DFT results

Formula, Symmetry, System, Method, E_strained − E_unstrained [meV/atom], Mean in-plane stress σ∥ (positive = tensile) [GPa]
Hf₂GeSiO₈, "I-4, No. 82", "+1.6% (001) biaxial strain, out-of-plane dimension fixed", SevenNet-l3i5 (machine-learned potential), 9.055, 8.615